According to PET-OMat-S (machine-learned potential), Li₂Cu₂In₈AsP₃S₈ in Pm, #6 has an alloy formation enthalpy from the Pmn21 parent compounds LiCuIn₄As₂S₄ and LiCuIn₄P₂S₄ of 1.341 meV/atom.